First-principles data

| Formula | Space group | Case | Functional | Result |
|---|---|---|---|---|
| ordered Sn₀.₃₇₅Si₀.₆₂₅ | #215 | - | GFN1-xTB (tight binding) | modulus of rigidity (Hill average) 26.06 GPa; polycrystalline Young's modulus (Hill) 69.86 GPa; elastic stiffness c11 100.6 GPa; elastic stiffness c12 59.12 GPa; elastic stiffness c44 30.37 GPa; Poisson's ratio (Voigt–Reuss–Hill average) 0.340 |
| HfNbV₂O₈ | #12 | +2.4% biaxial strain in the (100) plane | PBE | maximum site-projected spin moment 1.447 μB; average in-plane normal stress (+ tensile, − compressive) 6.941 GPa |